{"formula": "breaking of the Sn-O bond by aqueous F⁻ in tin silicate modeled as the cluster Sn(OH)3-OSi(OH)3", "case": "3 additional explicit H₂O, etchant at 1 mol L⁻¹, path starting with binding of the new group at the metal center", "xc": "ωB97M-V/C-PCM//B3LYP-D4", "remark": "this method missed its lab check; includes the metal's uptake of water; the metal may hold too few waters; forms with a further bridge, which can be much lower, were left out", "G(reactant complex) − G(separated reactants) at 25 °C [kJ/mol]": -40.5, "ΔG_TS1 relative to the sum of the isolated reactants (Sn–F bond making, T = 25 °C) [kJ/mol]": -28.0, "Gibbs free energy of the first intermediate (bond intact, new non-water ligand on the metal) relative to the separated reactants at 25 °C [kJ/mol]": -86.6, "Gibbs free energy of TS2 (2 H transfers) relative to the separated reactants at 25 °C [kJ/mol]": -54.1, "relative free energy of the bond-intact second intermediate bearing a new non-aqua ligand on the metal (25 °C, sum of isolated reactants set to zero) [kJ/mol]": -72.7, "relative Gibbs energy of TS3 (Sn-O scission, 25 °C, separated reactants = 0) [kJ/mol]": -55.7}
{"formula": "aqueous cleavage of the Zn-O bond of Zn(OH)(H2O)2-OZn(OH)(H2O)2 (a cluster model of an oxide of In, Ga, Zn or Sn, such as IGZO or ITO) by oxalic acid", "case": "3 additional explicit H₂O, etchant at 1 mol L⁻¹, path starting with binding of the new group at the metal center", "xc": "ωB97M-V/C-PCM//B3LYP-D4", "remark": "this method missed its lab check; includes the metal's uptake of water; the metal may hold too few waters; forms with a further bridge, which can be much lower, were left out", "G(reactant complex) − G(separated reactants) at 25 °C [kJ/mol]": -66.3, "ΔG_TS1 relative to the sum of the isolated reactants (Zn–O bond making, T = 25 °C) [kJ/mol]": -60.7, "Gibbs free energy of the first intermediate (bond intact, new non-water ligand on the metal) relative to the separated reactants at 25 °C [kJ/mol]": -83.5, "G(TS2) − ΣG(isolated reactants) for the Zn–O bond-forming step at 25 °C [kJ/mol]": -68.7, "relative free energy of the bond-intact second intermediate bearing a new non-aqua ligand on the metal (25 °C, sum of isolated reactants set to zero) [kJ/mol]": -102.1, "relative Gibbs energy of TS3 (Zn-O scission, 25 °C, separated reactants = 0) [kJ/mol]": -76.9}
{"formula": "aqueous-phase silicon–oxygen bond cleavage by HF in hydrogen silsesquioxane modeled as the SiH3–OSiH3 cluster", "case": "associative attack at 1 molar etchant, with 3 more water molecules included explicitly", "xc": "ωB97M-V/SMD//B3LYP-D4", "remark": "this method missed its lab check", "G(reactant complex) − G(separated reactants) at 25 °C [kJ/mol]": 32.3, "ΔG(INT1, adduct) at 25 °C relative to separated reactants [kJ/mol]": 52.5, "G(INT2, adduct) − G(separated reactants) at 25 °C [kJ/mol]": 22.5, "relative Gibbs energy of the post-reaction complex (25 °C, separated reactants as zero) [kJ/mol]": 18.4}
{"formula": "NH3-mediated hydrolytic Ge–Ge scission of Ge(GeH3)(OH)2-GeH3, a cluster model for germanium, in water", "case": "associative attack at 1 molar etchant, with 3 more water molecules included explicitly", "xc": "PBE0-D3(BJ)/SMD//B3LYP-D4", "remark": "this method missed its lab check", "G(reactant complex) − G(separated reactants) at 25 °C [kJ/mol]": 12.7, "ΔG(INT1, adduct) at 25 °C relative to separated reactants [kJ/mol]": 52.3, "G_rel of the second TS (Ge–Ge bond rupture, 25 °C, zero at the isolated reactants) [kJ/mol]": 90.2, "G(INT2) − G(separated reactants) at 25 °C (bond broken, new group on the center) [kJ/mol]": 78.3, "ΔG‡ for H transfer via TS3 measured from the separated reactants at 25 °C [kJ/mol]": 96.8, "relative Gibbs energy of the post-reaction complex (25 °C, separated reactants as zero) [kJ/mol]": 16.8}
{"formula": "aqueous cleavage of the Si-O bond of Si(OH)2-O in the ring Si(OH)2O(Si(OH)2O)2 (a cluster model of strained SiO2) by HF with H3O⁺", "case": "microsolvated by 3 additional H2O, c(preassociated etchant) = 1 mol/L, associative path", "xc": "r2SCAN-D4/SMD//B3LYP-D4", "remark": "this method missed its lab check", "G(reactant complex) − G(separated reactants) at 25 °C [kJ/mol]": 14.9, "ΔG at 25 °C from the separated reactants to the first transition state (Si–F bond formation with hydrogen transfer) [kJ/mol]": 45.0, "ΔG(INT1, adduct) at 25 °C relative to separated reactants [kJ/mol]": 29.0, "G(INT2, adduct) − G(separated reactants) at 25 °C [kJ/mol]": 34.7, "relative Gibbs energy of TS3 (Si-O scission, 25 °C, separated reactants = 0) [kJ/mol]": 36.8, "relative Gibbs energy of the post-reaction complex (25 °C, separated reactants as zero) [kJ/mol]": -5.5}
{"formula": "Si-Si bond cleavage in SiH(OH)2-SiH3 (a cluster model of silicon) by OH⁻ in aqueous solution", "case": "associative attack at 1 molar etchant, with 3 more water molecules included explicitly", "xc": "ωB97M-V/SMD//B3LYP-D4", "remark": "this method missed its lab check", "G(reactant complex) − G(separated reactants) at 25 °C [kJ/mol]": -9.9, "ΔG at 25 °C from the separated reactants to the first transition state (Si–O bond formation with hydrogen transfer) [kJ/mol]": 28.4, "ΔG(INT1, adduct) at 25 °C relative to separated reactants [kJ/mol]": 3.2, "G_rel of the second TS (Si–Si bond rupture, 25 °C, zero at the isolated reactants) [kJ/mol]": 11.3, "G(INT2) − G(separated reactants) at 25 °C (bond broken, new group on the center) [kJ/mol]": -28.9, "ΔG‡ for H transfer via TS3 measured from the separated reactants at 25 °C [kJ/mol]": -22.2}
{"formula": "aqueous oxidation of the Si-Si bond of SiH3-SiH3 (a cluster model of silicon) by H2O2", "case": "multistep oxidation in 1 M etchant with 3 extra explicit solvent waters", "xc": "LC-ωPBE-D3(BJ)/SMD//B3LYP-D4", "remark": "this method missed its lab check", "G(reactant complex) − G(separated reactants) at 25 °C [kJ/mol]": 27.8, "first transition-state Gibbs energy referenced to infinitely separated reactants (silicon–oxygen bond formation and 2 hydrogen transfers, 25 °C) [kJ/mol]": 105.8, "Gibbs free energy of the intermediate (adduct) relative to the separated reactants at 25 °C [kJ/mol]": 106.4, "G(TS2) − G(separated reactants) for Si–O bond making, Si–Si and O–O bond breaking and H transfer at 25 °C [kJ/mol]": 157.5, "relative Gibbs energy of the post-reaction complex (25 °C, separated reactants as zero) [kJ/mol]": -463.4}
{"formula": "Si(GeH3)(OH)2-H + HF (Si-H cleavage in water, SiGe cluster model)", "case": "associative attack at 1 molar etchant, with 3 more water molecules included explicitly", "xc": "LC-ωPBE-D3(BJ)/SMD//B3LYP-D4", "remark": "this method missed its lab check", "G(reactant complex) − G(separated reactants) at 25 °C [kJ/mol]": 20.0, "first transition-state Gibbs energy referenced to infinitely separated reactants (silicon–fluorine bond formation and 2 hydrogen transfers, 25 °C) [kJ/mol]": 51.2, "Gibbs free energy of the intermediate (adduct) relative to the separated reactants at 25 °C [kJ/mol]": 48.6, "G_rel of the second TS (Si–H bond rupture with H transfer, 25 °C, zero at the isolated reactants) [kJ/mol]": 72.4, "relative Gibbs energy of the post-reaction complex (25 °C, separated reactants as zero) [kJ/mol]": -84.0}
{"formula": "Ga-P bond oxidation in an aqueous medium with H2O2 as the oxidizing agent (GaP represented by a GaCl2(H2O)-PH2 cluster)", "case": "multistep oxidation in 1 M etchant with 3 extra explicit solvent waters", "xc": "LC-ωPBE-D3(BJ)/SMD//B3LYP-D4", "remark": "this method missed its lab check; includes the metal's uptake of water; the metal may hold too few waters", "G(reactant complex) − G(separated reactants) at 25 °C [kJ/mol]": 7.7, "Gibbs energy of the first transition state relative to the separated reactants (P-O forms, O-O breaks and H transfer, 25 °C) [kJ/mol]": 123.9, "Gibbs energy of the first intermediate relative to the separated reactants (with the bond whole and no new group other than water on the metal after the oxidant has split, 25 °C) [kJ/mol]": -343.3, "Gibbs energy of the second intermediate relative to the separated reactants (with the bond whole and no new group other than water on the metal after the oxidant has split, 25 °C) [kJ/mol]": -330.4, "free-energy change at 25 °C on going from the isolated reactants to the third transition state (formation of the Ga-O bond) [kJ/mol]": -313.8, "Gibbs energy of the third intermediate relative to the separated reactants (with the bond whole and a new group other than water on the metal after the oxidant has split, 25 °C) [kJ/mol]": -320.5}
{"formula": "hydrolytic cleavage of the silicon–oxygen bond of the SiO2 model compound Si(OH)2F-OSiH3 by H3O⁺ in aqueous acid", "case": "associative attack at 1 molar etchant, with 4 more water molecules included explicitly", "xc": "LC-ωPBE-D3(BJ)/SMD//B3LYP-D4", "remark": "this method missed its lab check; probably too high, as the hydronium must stay beside the bond", "G(reactant complex) − G(separated reactants) at 25 °C [kJ/mol]": 18.2, "ΔG_TS1 relative to the sum of the isolated reactants (Si–O bond making, T = 25 °C) [kJ/mol]": 56.3, "ΔG(INT1, adduct) at 25 °C relative to separated reactants [kJ/mol]": 45.0, "G(INT2, adduct) − G(separated reactants) at 25 °C [kJ/mol]": 65.7, "ΔG‡ for H transfer via TS3 measured from the separated reactants at 25 °C [kJ/mol]": 70.6, "Gibbs free energy of the third intermediate (adduct) relative to the separated reactants at 25 °C [kJ/mol]": 63.1}
{"formula": "aqueous silicon–hydrogen bond oxidation in the SiH2(SiH3)–H cluster model of Si with H2O2 as the oxidizer", "case": "concerted oxidation with 3 additional explicit waters, etchant concentration 1 mol L⁻¹", "xc": "DLPNO-CCSD(T)/CBS//B3LYP-D4 plus ωB97M-V/SMD solvation", "remark": "this method missed its lab check", "G(reactant complex) − G(separated reactants) at 25 °C [kJ/mol]": 31.5, "free energy of activation (ΔG‡) measured from the separate reactants for rupture of the Si-H and O-O bonds to give new Si-O and H-O bonds at 25 °C [kJ/mol]": 148.1, "relative Gibbs energy of the post-reaction complex (25 °C, separated reactants as zero) [kJ/mol]": -396.9}
{"formula": "aqueous cleavage of the Si-N bond of Si(OPO(OH)2)(OH)2-NHSiH3 (a cluster model of nitride in phosphoric acid) by water", "case": "associative mechanism, in pure water, 3 extra water molecules treated explicitly", "xc": "LC-ωPBE-D3(BJ)/SMD//B3LYP-D4", "remark": "this method missed its lab check", "G(reactant complex) − G(separated reactants) at 25 °C [kJ/mol]": -26.6, "ΔG_TS1 relative to the sum of the isolated reactants (Si–O bond making, T = 25 °C) [kJ/mol]": 8.7, "ΔG(INT1, adduct) at 25 °C relative to separated reactants [kJ/mol]": 1.0, "G(INT2, adduct) − G(separated reactants) at 25 °C [kJ/mol]": -30.4, "relative Gibbs energy of TS3 (Si-N scission, 25 °C, separated reactants = 0) [kJ/mol]": -7.3, "relative Gibbs energy of the post-reaction complex (25 °C, separated reactants as zero) [kJ/mol]": -62.4}
{"formula": "the aqueous cleavage of the Sc-N bond of Sc(OH)2(H2O)-NHSc(OH)2(H2O) (a cluster model of ScN) by OH⁻", "case": "3 further explicit waters, etchant at 1 mol/L, hydrolysis", "xc": "PBE0-D3(BJ)/SMD//B3LYP-D4", "remark": "this method missed its lab check; includes the metal's uptake of water; the metal may hold too few waters; forms with a further bridge, which can be much lower, were left out", "G(reactant complex) − G(separated reactants) at 25 °C [kJ/mol]": -58.0, "Gibbs energy of the transition state relative to the separated reactants (Sc-N breaks and H transfer, 25 °C) [kJ/mol]": -23.0, "relative Gibbs energy of the post-reaction complex (25 °C, separated reactants as zero) [kJ/mol]": -99.6}
{"formula": "the aqueous cleavage of the Si-O bond of Si(OSiH3)2(CH3)-OSiH3 (a cluster model of a low-k organosilicate) by H3PO4 with H3O⁺", "case": "3 further explicit waters, etchant at 1 mol/L, its parts already together, direct path with no adduct", "xc": "ωB97M-V/SMD//B3LYP-D4", "remark": "this method missed its lab check", "G(reactant complex) − G(separated reactants) at 25 °C [kJ/mol]": 27.4, "ΔG(separated reactants → TS, 25 °C) for concerted Si–O bond formation and cleavage with 2 H transfers [kJ/mol]": 70.8, "relative Gibbs energy of the post-reaction complex (25 °C, separated reactants as zero) [kJ/mol]": 28.6}
{"formula": "aqueous cleavage of the Si-O bond of SiF2-O in the ring SiF2O(SiH2O) (a cluster model of strained SiO2) by F⁻", "case": "associative attack at 1 molar etchant, with 3 more water molecules included explicitly", "xc": "PBE0-D3(BJ)/SMD//B3LYP-D4", "remark": "this method missed its lab check", "G(reactant complex) − G(separated reactants) at 25 °C [kJ/mol]": 39.9, "Gibbs free energy of the intermediate (adduct) relative to the separated reactants at 25 °C [kJ/mol]": -68.0, "ΔG‡(TS2) with respect to the separated reactants for Si–O bond scission at 25 °C [kJ/mol]": -51.1, "relative Gibbs energy of the post-reaction complex (25 °C, separated reactants as zero) [kJ/mol]": -130.5}
{"formula": "Mo-O bond breaking by HF(aq) in MoO3 modeled as a MoO2(OH)-OMoO2OH cluster", "case": "3 additional explicit H₂O, etchant at 1 mol L⁻¹, path starting with binding of the new group at the metal center", "xc": "r2SCAN-D4/SMD//B3LYP-D4", "remark": "this method missed its lab check; includes the metal's uptake of water; the metal may hold too few waters; forms with a further bridge, which can be much lower, were left out", "G(reactant complex) − G(separated reactants) at 25 °C [kJ/mol]": -1.9, "ΔG at 25 °C from the separated reactants to the first transition state (Mo–F bond formation with hydrogen transfer) [kJ/mol]": 8.8, "G_rel of the intermediate after coordination of a new non-water ligand to the metal and before bond cleavage (25 °C, reference: separated reactants) [kJ/mol]": -29.3, "ΔG‡(TS2) with respect to the separated reactants for Mo–O bond scission at 25 °C [kJ/mol]": 16.4, "relative Gibbs energy of the post-reaction complex (25 °C, separated reactants as zero) [kJ/mol]": -0.7}